Simulation summary

Ru₂CuAl₃(010) slab (Cmmm), 18.7 Å film by HSE06 hybrid DFT (remark: doubtful: it includes the strain energy of another functional's geometry) => specific surface energy 2.29 J/m^2
InGaSeTe (P6₃mc), cadmium incorporated on the indium sublattice (Cd_In), 1 in 8 by r²SCAN+D3(BJ) (remark: doubtful: the moment doesn't fit the electron count, so bands are partly filled on this k-mesh) => cell spin magnetic moment 0.556 Bohr magnetons, max. atomic spin moment ms 0.034 Bohr magnetons
InTe (Fm-3m), S substituting for Te, 1 in 16 by r2SCAN meta-GGA => lattice parameter along the a axis 6.199 angstrom, average nearest-neighbor distance at the 6-coordinate dopant site 2.947 angstrom, lattice volume change on a per-atom basis -1.510 %
CdMn₂Br₆, neutral manganese vacancy (V_Mn) in a sheet, 36-atom cell, from the pure elements by HSE06 hybrid DFT (remark: doubtful: it includes the strain energy of another functional's geometry) => formation energy 5.55 eV